Q: What does r2SCAN meta-GGA give for GdCdSn [P6$_{3}$/mmc]?
A: The density is 8.23 g/cm³, the energy above competing phases is 1 meV/atom, the cohesive energy is 3.35 eV/atom and the states at Fermi level is 0.15 per eV per atom.

Q: What does r²SCAN, with independent particles give for μ-Ta$_{7}$Fe$_{6}$?
A: The film's extinction coefficient k at 193 nm is 2.46 and the film's refractive index n at 193 nm is 1.49.

Task: estimate the r²SCAN, from the optical spectrum result for La$_{3}$TlO [Pm$\bar{3}$m].
Answer: plasma energy of the free electrons 3.83 eV

Task: estimate the Eliashberg theory (on r²SCAN's linear response, with PBEsol's spin-orbit correction) result for ZrPtGa [P$\bar{6}$2c].
Answer: Sommerfeld coefficient γ in r2SCAN, with any correction for spin-orbit coupling 3.08 mJ/(mol K²), superconducting temperature by anisotropic Eliashberg theory in r2SCAN, with any correction for spin-orbit coupling 0.3 K, electron-phonon coupling λ in r2SCAN, with any correction for spin-orbit coupling 0.40, superconducting temperature by isotropic Eliashberg theory in r2SCAN, with any correction for spin-orbit coupling 0.2 K, London penetration depth without defects in r2SCAN, with any correction for spin-orbit coupling 149 nm and coherence length without defects in r2SCAN, with any correction for spin-orbit coupling 976 nm

Task: estimate the the Bethe-Salpeter equation for an X-ray absorption spectrum (on r²SCAN's bands) result for holmium oxysulfate [C2/c] (remark: at one of O's 3 sites).
Answer: cross-section at the first peak of the O K edge by the Bethe-Salpeter equation 2.64 Mb

Task: estimate the HSE06 hybrid DFT result for Rb$_{2}$Sn$_{2}$S$_{3}$ [I2$_{1}$3].
Answer: calculated least direct gap 1.65 eV

Task: estimate the r²SCAN+rVV10 result for ordered InAs$_{0.875}$P$_{0.125}$ [F$\bar{4}$3m].
Answer: formation energy -0.36 eV per atom

Task: estimate the r²SCAN+U result for MgV$_{4}$O$_{10}$ [P$\bar{1}$].
Answer: bulk modulus 74 GPa